Simulation summary

V$_8$CN$_2$ in No. 12 was studied in r²SCAN, where its average Bader charge of V equals 0.70 e, its average Bader charge of C equals -1.98 e and its average Bader charge of N equals -1.79 e.
Ti5MnRh4 in P4/mmm was studied in r²SCAN, where its average Bader charge of Ti equals 1.38 e, its average Bader charge of Mn equals -1.17 e and its average Bader charge of Rh equals -1.44 e.
Within r²SCAN+rVV10, KPHSe$_3$ in No. 12 is found to have an average Bader charge of K of 0.84 e, an average Bader charge of P of 0.45 e, an average Bader charge of H of 0.14 e and an average Bader charge of Se of -0.48 e.
ScCo$_2$B$_6$ in No. 71 was studied in r²SCAN, where its average Bader charge of Sc equals 1.70 e, its average Bader charge of Co equals 0.24 e and its average Bader charge of B equals -0.36 e.
Rb$_2$CdU$_3$S$_8$ in No. 160 was studied in r²SCAN+rVV10, where its average Bader charge of Rb equals 0.85 e, its average Bader charge of Cd equals 1.03 e, its average Bader charge of U equals 2.11 e and its average Bader charge of S equals -1.13 e.
Y$_2$AgGa$_3$ in No. 156 was studied in r²SCAN, where its average Bader charge of Y equals 1.62 e, its average Bader charge of Ag equals -1.05 e and its average Bader charge of Ga equals -0.73 e.
Within r²SCAN, BaGa$_2$Sn$_3$ in No. 191 is found to have an average Bader charge of Ba of 1.31 e, an average Bader charge of Ga of -0.21 e and an average Bader charge of Sn of -0.30 e.
Within r²SCAN, Ca2(CN2)F2 in P-3m1 is found to have an average Bader charge of Ca of 1.65 e, an average Bader charge of C of 1.73 e, an average Bader charge of N of -1.67 e and an average Bader charge of F of -0.85 e.
Within r²SCAN, Sc$_5$Pt$_3$ in No. 193 is found to have an average Bader charge of Sc of 1.45 e and an average Bader charge of Pt of -2.37 e.
Pt5Al2Ge in Pbam was studied in r²SCAN, where its average Bader charge of Pt equals -1.02 e, its average Bader charge of Al equals 2.15 e and its average Bader charge of Ge equals 0.80 e.
Within r²SCAN, YbSiF7 in P21 is found to have an average Bader charge of Yb of 2.42 e, an average Bader charge of Si of 3.43 e and an average Bader charge of F of -0.84 e.
Within r²SCAN, Sc6AuZn3 in P21/m is found to have an average Bader charge of Sc of 1.38 e, an average Bader charge of Au of -2.82 e and an average Bader charge of Zn of -1.82 e.
Tl$_5$Ca$_3$Cl$_{12}$ in No. 189 was studied in r²SCAN+rVV10, where its average Bader charge of Tl equals 0.81 e, its average Bader charge of Ca equals 1.59 e and its average Bader charge of Cl equals -0.74 e.
Within r²SCAN, Sc$_8$NiGa$_3$ in No. 186 is found to have an average Bader charge of Sc of 1.31 e, an average Bader charge of Ni of -3.08 e and an average Bader charge of Ga of -2.46 e.
CoIn$_3$ in No. 136 was studied in r²SCAN, where its average Bader charge of Co equals -0.47 e and its average Bader charge of In equals 0.16 e.
Ba$_2$Pt$_3$O$_8$ in No. 166 was studied in r²SCAN, where its average Bader charge of Ba equals 1.61 e, its average Bader charge of Pt equals 1.56 e and its average Bader charge of O equals -0.99 e.
Ir$_3$GaAl$_2$ in No. 123 was studied in r²SCAN, where its average Bader charge of Ir equals -1.83 e, its average Bader charge of Ga equals 0.90 e and its average Bader charge of Al equals 2.29 e.
Within r²SCAN+rVV10, Rb$_5$GaBr$_6$ in No. 12 is found to have an average Bader charge of Rb of 0.83 e, an average Bader charge of Ga of 0.67 e and an average Bader charge of Br of -0.81 e.
Y2WCoSi2C in Cm was studied in r²SCAN, where its average Bader charge of Y equals 1.71 e, its average Bader charge of W equals 0.23 e, its average Bader charge of Co equals -0.31 e, its average Bader charge of Si equals -0.88 e and its average Bader charge of C equals -1.59 e.
Within r²SCAN+rVV10, Tl$_2$PaSn$_2$S$_6$ in No. 12 is found to have an average Bader charge of Tl of 0.63 e, an average Bader charge of Pa of 2.28 e, an average Bader charge of Sn of 1.23 e and an average Bader charge of S of -1.00 e.
Within r²SCAN, NbPd$_2$Zn$_3$ in No. 123 is found to have an average Bader charge of Nb of 0.59 e, an average Bader charge of Pd of -0.49 e and an average Bader charge of Zn of 0.13 e.
Sr2FeSnO6 in P4/mmm, #123 was studied in r²SCAN+U, where its average Bader charge of Sr equals 1.64 e, its average Bader charge of Fe equals 1.97 e, its average Bader charge of Sn equals 2.64 e and its average Bader charge of O equals -1.31 e.
Within r²SCAN, RbOsIrP$_2$ in No. 119 is found to have an average Bader charge of Rb of 0.80 e, an average Bader charge of Os of -0.03 e, an average Bader charge of Ir of -0.37 e and an average Bader charge of P of -0.20 e.
Tl$_2$Cu$_2$TiS$_4$ in No. 132 was studied in r²SCAN, where its average Bader charge of Tl equals 0.65 e, its average Bader charge of Cu equals 0.48 e, its average Bader charge of Ti equals 1.69 e and its average Bader charge of S equals -0.99 e.